Calculated properties

* hexagonal Ag6GaGe (P-6m2): r2SCAN meta-GGA net magnetization 0.00 μB per atom
* hexagonal Mo2Ni3Ge (P6_3/mmc): r2SCAN meta-GGA (remark: the magnetic order is undecided) net magnetization 0.00 μB per atom
* cristobalite-type GeO2 (P4_12_12): r2SCAN meta-GGA net magnetization 0.00 μB per atom
* rhombohedral Zr5Ta4C5N4 (R-3m): r2SCAN meta-GGA net magnetization 0.00 μB per atom
* hexagonal RbHf2Zr2N5 (P6_3/mmc): r2SCAN meta-GGA net magnetization 0.00 μB per atom
* MgPtIn (F-43m): r2SCAN meta-GGA net magnetization 0.00 μB per atom
* orthorhombic Na2Li2Cu6Mg2As4S13 (I222): HSE06 hybrid DFT net magnetization 0.00 μB per atom
* tetragonal Ag3SbSe4 (I-42m): r2SCAN+rVV10 net magnetization 0.00 μB per atom
* trigonal Zr3Ta8C7 (P-3m1): r2SCAN meta-GGA net magnetization 0.00 μB per atom
* orthorhombic CaScMg7Sn (Amm2): r2SCAN meta-GGA (remark: the magnetic order is undecided) net magnetization 0.00 μB per atom
* tetragonal Al2Te3 (P4_2/mnm): r2SCAN meta-GGA net magnetization 0.00 μB per atom
* tetragonal Ba3SiTeSe4 (I4/mcm): r2SCAN meta-GGA net magnetization 0.00 μB per atom
* orthorhombic inverse perovskite Sr3SiO: HSE06 hybrid DFT net magnetization 0.00 μB per atom
* tetragonal MnTi3O8 (P-4m2): r2SCAN meta-GGA (remark: the magnetic order is undecided) net magnetization 0.25 μB per atom
* monoclinic Ac4Mg7Ge6 (C2/m): r2SCAN meta-GGA net magnetization 0.06 μB per atom
* RbScCr2O8 (Pnma): r2SCAN meta-GGA net magnetization 0.00 μB per atom